Computed values

Within DFT-r2SCAN, an YSc₂InN₄(110) slab (space group #74) (film 9.2 angstroms in thickness) is found to have an ionization energy of 3.86 eV. an Y₂ScN₃(11-20) slab (space group #164) (film 10.0 angstroms in thickness) was studied in SOGGA, where its ionization energy equals 3.00 eV. A substitutional nitrogen impurity at the oxygen site in a sheet of chromium(III) oxide chloride (CrOCl) (25% N-doped) was studied in LAK (remark: doubtful), where its ionization energy equals 6.85 eV. The (11-20) surface of Be2HgZnTe4 (space group P3m1) (10.4 Å film) was studied in DFT-r2SCAN, where its ionization energy equals 5.25 eV. a HgZn₄S₂Te₃(11-20) slab (space group #160) (film 6.2 angstroms in thickness) was studied in DFT-HSE06, where its ionization energy equals 5.88 eV. Within DFT-PBEsol, the (010) surface of Al5P4Sb (space group Cm) (7.9 Å film) is found to have an ionization energy of 5.51 eV. Within DFT-HSE06, the (110) surface of LiAlTe2 (space group I-42d) (20.2 Å film) is found to have an ionization energy of 6.23 eV. The (11-20) surface of KTlCl2 (space group R3m) (10.8 Å film) was studied in BLYP, where its ionization energy equals 5.46 eV. an ilmenite-type magnesium metagermanate(10-11) slab (space group #148) (film 12.3 angstroms in thickness) was studied in TASK, where its ionization energy equals 6.06 eV. Within DFT-HSE06, the (100) surface of Cd2Zn3S4Se (space group Imm2) (7.9 Å film) is found to have an ionization energy of 6.50 eV. A sheet of In2Ga2SSe3 (space group Pm) (1 layer) was studied in PBEsol+D3(BJ) (remark: doubtful), where its ionization energy equals 5.85 eV. a Rb₂PdP₂(100) slab (space group #63) (film 13.0 angstroms in thickness) was studied in DFT-r2SCAN, where its ionization energy equals 2.23 eV. Within HSE12, an InAl₄As₂Sb₃(010) slab (space group #8) (film 8.5 angstroms in thickness) is found to have an ionization energy of 5.55 eV. Within r2SCAN+rVV10, a sheet of CoO8Cl2 (space group R-3) (1 layer) is found to have an ionization energy of 7.66 eV. A sheet of Hf3TiSe8 (space group R-3m) (2 layers) was studied in r2SCAN+rVV10, where its ionization energy equals 5.72 eV. A 2D form of Ta₂W₃S₈Se₂ (space group #8) (thickness 1 layer) was studied in r2SCAN+D3(BJ), where its ionization energy equals 5.84 eV.